Simulation summary

formula & system & functional & remark & nuclear quadrupole interaction constant C_Q(¹¹⁵In) [MHz] & EFG asymmetry parameter η \\
\hline
amorphous InGaZnO4 (cooled at 3 K/ps) & In atom (neighbours O at 2.08, 2.22, 2.29, 2.38 and 2.39 Å; H at 1.79 Å; nearest metal Ga at 3.02 Å; 1.79 Å from the defect) at interstitial H (charge -1; as H on metal; nearest metals In at 1.8 Å, Ga at 2.1 Å, Ga at 2.6 Å, Ga at 2.8 Å and Ga at 2.8 Å) & LAK on r²SCAN geometries & such values missed their lab check, which had only other elements; a learned potential made the glass; usually not the lowest form at this charge; includes a lasting rearrangement of the glass & -394 & 0.44 \\